According to r²SCAN on r²SCAN+rVV10 geometries, a C atom (bonded to O and 2 C; one of 2 alike) of intact adsorbed 2,2,6,6-tetramethyl-3,5-heptanedione (enol) on amorphous Al2O3 with 7.2 OH per nm² (coverage 0.45 per nm²) (remark: one small patch, and a learned potential made the glass; the surface is metastable, as it has a lower form; less sure, as electrons probably drifted into a level that the hole pulls down) has a Q_Bader of C (final state, incl. core-hole charge) of -0.46 e and a core-hole-induced increase in the adsorbate's Bader electron count (overestimates CT) of 0.13. According to PBE0-D3(BJ)//ωB97X-D3(BJ), the bimolecular gas-phase insertion step GeH2 + SiH3N(CH3)2 → CH3N(CH3)SiH2GeH3 has a heat of reaction ΔH at 298 K of -188.7 kJ/mol.